First-principles data

* (HfO2)0.507(Nb2O5)0.204(Y2O3)0.204(SiO2)0.085 glass: r2SCAN+rVV10 (remark: a learned potential made the glass) mean Born effective charge of hafnium 5.08 e, mean Born effective charge of niobium 5.74 e, mean Born effective charge of oxygen -2.44 e, mean Born effective charge of silicon 3.52 e, mean Born effective charge of yttrium 3.99 e
* Si0.66Al0.22Y0.12O1.544N0.191 glass: a learned potential density 2.798 g/cc, total atom concentration 73.679 atoms/nm³, mean coordination of the cations 4.320